| Formula | Space group | Case | Theory | Remark | Mean atomic volume [Å³ per atom] |
|---|---|---|---|---|---|
| tetragonal LaBiAl$_2$O$_6$ | P4$_2$/mcm, no. 132 | biaxially strained by -3% in the (001) plane | r2SCAN | - | 10.4 |
| tetragonal LaAgPbSb | P4/nmm, no. 129 | - | PET-OMAD-S (machine-learned potential) | - | 26.0 |
| tetragonal aluminum niobate | P$\bar{4}$m2, no. 115 | at 8 gigapascals | optB88-vdW | - | 9.6 |
| Al5Co3 | Im-3m | - | MACE-MPA-0 (machine-learned potential) | - | 12.4 |
| CdZnSe2 | P3m1 | - | PET-OMAD-S+D3(BJ) (machine-learned potential) | - | 24.4 |
| tetragonal SrSnSi$_2$ | P4/mmm, no. 123 | at 0.5 gigapascals | revPBE | - | 23.4 |
| Si2CGe | P3m1 | -0.75% uniaxial strain along [0001] | CHGNet 0.3.0 (machine-learned potential) | doubtful: it relaxed to a cell whose proportions differ from the given one's by over 8% | 14.5 |
| cubic yttrium dialuminide | Fd$\bar{3}$m, no. 227 | - | PBE | - | 20.3 |